Calculated properties

With PET-OMat-S (machine-learned potential), we obtain for the neutral B$_{\mathrm{N}}$ defect in boron nitride [I$\bar{4}$m2, tetragonal] (under -2% of biaxial strain in the (001) plane, 32-atom cell, N-rich) an E$_f$ of 10.48 eV. With r2SCAN+D3(BJ), we obtain for a freestanding sheet of B$_4$N$_3$P [R$\bar{3}$m, rhombohedral] (1 layer) a cleavage energy E$_{cl}$ of 0.29 J m-2. With PBEsol, we obtain for the (100) facet of CeNi$_2$As$_2$ [I4/mmm, tetragonal] (4.0 Å film) a WF of 4.56 eV. With vdW-DF-cx, we obtain for the N$_{\mathrm{O}}$ defect (site 3 of 3) in tantalum pentoxide [Cmmm, orthorhombic] (10% N) a net spin magnetization integrated over the cell of 1 μB and a largest atomic spin magnetic moment of 0.573 μB. Calculations on the (001) facet of PdNiGe [P4/nmm, tetragonal] (18.6 Å film) with PBEsol yield a surface energy per unit area of 1.28 J m-2. Calculations on the (010) facet of ordered In$_{0.6}$Al$_{0.4}$P$_{0.2}$As$_{0.8}$ [Cm, monoclinic] (4.2 Å film) with HSE03 yield an electron affinity of 3.42 eV. Calculations on IrRhPd$_2$ [C2/m, monoclinic] with PBEsol yield a shortest interatomic distance of 2.699 Å. Calculations on ordered Sr$_{1.5}$Ca$_{2.5}$InBi [Fmm2, orthorhombic] with PBE yield a N(E) within ~0.4 eV of E$_F$ of 0.668 states/eV per atom and a mixing energy relative to Ca$_4$InBi and Sr$_4$InBi in the P4mm structure of -17.50 meV/atom. Calculations on the (11$\bar{2}$0) facet of ZnSiSb$_2$ [R3m, rhombohedral] (6.4 Å film) with PBEsol yield a WF of 4.92 eV. With optB88-vdW, we obtain for the (10$\bar{1}$0) facet of Zr$_3$CN$_2$ [P$\bar{3}$m1, trigonal] (11.3 Å film) (remark: doubtful: it includes the strain energy of another functional's geometry) a surface energy per unit area of 3.01 J m-2. With MACE-MPA-0 (machine-learned potential), we obtain for a neutral N vacancy in Hf2N2O [I4/mmm] (25-atom cell, from the pure elements) an E$_f$ of 4.31 eV. Calculations on a neutral Se-on-S antisite in Ga2SeS [P-6m2] (32-atom cell) with PBE+D3(BJ) yield a mean outward displacement of first-shell atoms from the defect site of 0.032 Å and a maximum host-atom displacement Δr$_{max}$ of 0.033 Å. Calculations on NiAs-type vanadium phosphide with rev-vdW-DF2 (remark: doubtful) yield an average band velocity magnitude at E$_F$ of 2.482 10⁵ m/s. Calculations on the (100) surface of Cu3Al2 [C2/m] (3.5 Å film) with PBEsol yield a N(E) within ~0.2 eV of E$_F$ of 0.381 states/eV per atom. With PBE, we obtain for the (11$\bar{2}$0) facet of ordered Mg$_{0.5}$Hg$_{0.25}$Zn$_{0.25}$Te [R3m, rhombohedral] (11.4 Å film) a nearest-neighbor distance averaged over all atoms of 2.742 Å, a z$_{max}$ − z$_{min}$ of the slab's atomic positions of 9.910 Å and a shortest interatomic distance of 2.613 Å. With PBE, we obtain for Zr$_3$CN [R3c, rhombohedral] a N(E) within ~0.4 eV of E$_F$ of 0.616 states/eV per atom. Calculations on the Cl$_{\mathrm{Se}}$ defect (site 1 of 6) in NbWSSe$_3$ [Pm, monoclinic] (16.7% Cl) with r2SCAN+rVV10 (remark: doubtful) yield a N(E) within ~0.4 eV of E$_F$ of 0.258 states/eV per atom. With PBEsol+D3, we obtain for the P$_{\mathrm{C}}$ defect in zinc-blende silicon carbide (1 in 16) (remark: doubtful: it includes the strain energy of another functional's geometry) a substitutional energy of 1.81 eV. With PBE, we obtain for ordered Zr$_{0.25}$Ti$_{0.75}$O$_2$ [C222, orthorhombic] a cell volume per atom of 12.4 A^3/atom. With PBE+D3(BJ), we obtain for a sheet of HfS3 [P21/m] (2 layers) a cleavage energy E$_{cl}$ of 0.42 J m-2. Calculations on the (001) facet of sodium borohydride [P4$_2$/nmc, tetragonal] (5.8 Å film) with HSE06 yield a calculated minimum direct energy gap of 6.897 eV. Calculations on a (110) thin film of iron monoaluminide (about 8 Å thick) with PBEsol yield a magnetization M of 0.73 Bohr magnetons per atom. Calculations on alpha-quartz silica [P3$_1$21, trigonal] with r2SCAN yield a calculated largest gap near E$_F$ of 6.463 eV and a calculated highest occupied to lowest unoccupied eigenvalue gap of 6.463 eV. Measurements on it find a band gap of 8.9 eV (hexagonal, direct). With HSE06, we obtain for a sheet of AuBr [P42/ncm] (3 layers) a calculated E$_g$ of 2.61 eV.